DFT results

compound & case & theory & remark & result \\
\hline
Pca2₁ Hf$_{0.5}$Zr$_{0.5}$O$_2$ with La on 6.25% and Ta on 6.25% of the cation sites & Hf$_{14}$Zr$_{14}$La$_2$Ta$_2$O$_{64}$ SQS (one configuration), (001) film strained biaxially by +2%, collective polarization reversal, o-t-o path & DFT (PBEsol) & not checked against measurements & energy difference between the reversed and initial states at fixed dopant positions -6.6 meV per formula unit; c-axis spontaneous polarization, half the polarization change on switching 43.2 μC/cm² \\
nitrogen-doped polar orthorhombic HfO$_2$ (space group Pca2_1), N on 3.12% of anion sites, compensating V_O on 1.56% of O sites & (001) orientation, -2% equibiaxial strain, Hf$_{32}$O$_{61}$N$_2$ simulation cell, homogeneous switching through the tetragonal (T) phase & DFT (r2SCAN) & not checked against measurements & energy difference between the reversed and initial states at fixed dopant positions 16.4 meV per formula unit; c-axis spontaneous polarization, half the polarization change on switching 54.6 μC/cm² \\
Pca2₁ HfO$_2$ with Sr on 3.12% and W on 3.12% of the cation sites & zero pressure, single Hf$_{30}$SrWO$_{64}$ SQS realization, uniform (no nucleation or domain walls) switching through the tetragonal phase & r2SCAN+rVV10 & not checked against measurements; the tetragonal structure is distorted & energy difference between the reversed and initial states at fixed dopant positions -6.6 meV per formula unit; c-axis spontaneous polarization, half the polarization change on switching 53.0 μC/cm² \\
polar o-Hf$_{0.5}$Zr$_{0.5}$O$_2$ co-doped with cation-site Sc (3.12%) and anion-site H (1.56%) & fully relaxed at zero stress, one Zr$_{16}$Hf$_{15}$ScO$_{63}$H special quasirandom structure, uniform switching path that exchanges the polar and spacer layers & DFT (LDA) & not checked against measurements & energy difference between the reversed and initial states at fixed dopant positions 9.8 meV per formula unit; c-axis spontaneous polarization, half the polarization change on switching 55.8 μC/cm² \\
Pca2₁ HfO$_2$ with Al on 6.25% and Ta on 6.25% of the cation sites & Hf$_{28}$Al$_2$Ta$_2$O$_{64}$ SQS (one configuration), (001) film strained biaxially by 0%, collective polarization reversal, o-t-o path & DFT (PBEsol) & not checked against measurements; the tetragonal structure is distorted & energy difference between the reversed and initial states at fixed dopant positions 2.4 meV per formula unit; c-axis spontaneous polarization, half the polarization change on switching 49.6 μC/cm² \\
polar orthorhombic ZrO$_2$ with Ce substituting for 12.5% of the cations & film orientation (001), biaxial strain -2%, one Zr$_{28}$Ce$_4$O$_{64}$ SQS, switching path: uniform, via Pbcm, oxygen through the cation planes & DFT (LDA) & not checked against measurements & energy difference between the reversed and initial states at fixed dopant positions 0.0 meV per formula unit; c-axis spontaneous polarization, half the polarization change on switching 73.1 μC/cm² \\
Pca2₁ HfO$_2$ with Y on 6.25% and Nb on 6.25% of the cation sites & Hf$_{28}$Y$_2$Nb$_2$O$_{64}$ SQS (one configuration), (001) film strained biaxially by +2%, collective polarization reversal, o-t-o path & DFT (r2SCAN) & not checked against measurements; the tetragonal structure is no minimum here, so the path may pass by others & energy difference between the reversed and initial states at fixed dopant positions -2.9 meV per formula unit; c-axis spontaneous polarization, half the polarization change on switching 42.1 μC/cm² \\
Pca2₁ HfO$_2$ with Y on 6.25% and V on 6.25% of the cation sites & fully relaxed at zero stress, one Hf$_{28}$Y$_2$V$_2$O$_{64}$ special quasirandom structure, uniform switching path that exchanges the polar and spacer layers & DFT (LDA) & not checked against measurements & energy difference between the reversed and initial states at fixed dopant positions -1.3 meV per formula unit; c-axis spontaneous polarization, half the polarization change on switching 53.8 μC/cm² \\
substoichiometric polar Pca2_1 HfO$_2$ with uncompensated oxygen vacancies occupying 3.12% of the O sublattice & (001) orientation, +2% equibiaxial strain, Hf$_{32}$O$_{62}$ simulation cell, homogeneous switching through the tetragonal (T) phase & r2SCAN+rVV10 & not checked against measurements; the tetragonal structure is no minimum here, so the path may pass by others & energy difference between the reversed and initial states at fixed dopant positions 0.0 meV per formula unit; c-axis spontaneous polarization, half the polarization change on switching 48.8 μC/cm² \\
vacancy-compensated Ba-doped Pca2₁ Hf$_{0.5}$Zr$_{0.5}$O$_2$, Ba on 3.12% of cation sites and vacancies on 1.56% of O sites & film orientation (111), biaxial strain +2%, one Zr$_{16}$Hf$_{15}$BaO$_{63}$ SQS, switching path: uniform, polar ↔ spacer layer swap & DFT (PBEsol) & not checked against measurements & energy difference between the reversed and initial states at fixed dopant positions 16.0 meV per formula unit; c-axis spontaneous polarization, half the polarization change on switching 45.4 μC/cm² \\
polar orthorhombic (Pca21) Hf0.25Zr0.75O2 with Sc on 12.5% of the cation sites and compensating vacancies on 3.12% of the O sites & stress-free, one quasi-random Zr21Hf7Sc4O62 cell, uniform polarization reversal through the tetragonal structure & DFT (LDA) & not checked against measurements & energy difference between the reversed and initial states at fixed dopant positions 7.2 meV per formula unit; c-axis spontaneous polarization, half the polarization change on switching 40.2 μC/cm² \\
polar orthorhombic (Pca21) ZrO2 with Sc on 6.25% of the cation sites and H on 3.12% of the anion sites & stress-free, one quasi-random Zr30Sc2O62H2 cell, uniform polarization reversal with the polar and spacer layers swapping roles & r2SCAN+rVV10 & not checked against measurements & energy difference between the reversed and initial states at fixed dopant positions 20.0 meV per formula unit; c-axis spontaneous polarization, half the polarization change on switching 52.0 μC/cm² \\
Pca2₁ ZrO$_2$ with Ge on 3.12% and Sn on 3.12% of the cation sites & fully relaxed at zero stress, one Zr$_{30}$GeSnO$_{64}$ special quasirandom structure, uniform switching path that exchanges the polar and spacer layers & r2SCAN+rVV10 & not checked against measurements & energy difference between the reversed and initial states at fixed dopant positions 0.9 meV per formula unit; c-axis spontaneous polarization, half the polarization change on switching 47.4 μC/cm² \\
polar orthorhombic (Pca21) HfO2 with Al on 12.5% of the cation sites and compensating vacancies on 3.12% of the O sites & (111) film at -2% biaxial strain, one quasi-random Hf28Al4O62 cell, uniform polarization reversal with the polar and spacer layers swapping roles & DFT (PBEsol) & not checked against measurements; a more distorted form of the stress-free polar phase is lower & energy difference between the reversed and initial states at fixed dopant positions -21.5 meV per formula unit; c-axis spontaneous polarization, half the polarization change on switching 38.9 μC/cm² \\
Pca2₁ Hf$_{0.5}$Zr$_{0.5}$O$_2$ with Sr on 3.12% and W on 3.12% of the cation sites & zero pressure, single Hf$_{15}$Zr$_{15}$SrWO$_{64}$ SQS realization, uniform (no nucleation or domain walls) switching through the tetragonal phase & DFT (PBEsol) & not checked against measurements & energy difference between the reversed and initial states at fixed dopant positions -4.6 meV per formula unit; c-axis spontaneous polarization, half the polarization change on switching 53.1 μC/cm² \\
polar orthorhombic Hf$_{0.5}$Zr$_{0.5}$O$_2$ with Sn substituting for 6.25% of the cations & film orientation (111), biaxial strain +2%, one Hf$_{15}$Zr$_{15}$Sn$_2$O$_{64}$ SQS, switching path: uniform, polar ↔ spacer layer swap & r2SCAN+rVV10 & not checked against measurements & energy difference between the reversed and initial states at fixed dopant positions 0.5 meV per formula unit; c-axis spontaneous polarization, half the polarization change on switching 44.4 μC/cm²; spontaneous polarisation normal to the film surface, P$_s$,⊥ 25.3 μC/cm² \\
polar orthorhombic (Pca21) Hf0.5Zr0.5O2 with uncompensated vacancies on 3.12% of the O sites & (111) film at +2% biaxial strain, one quasi-random Hf16Zr16O62 cell, uniform polarization reversal with the polar and spacer layers swapping roles & DFT (PBEsol) & not checked against measurements & energy difference between the reversed and initial states at fixed dopant positions 11.6 meV per formula unit; c-axis spontaneous polarization, half the polarization change on switching 50.4 μC/cm² \\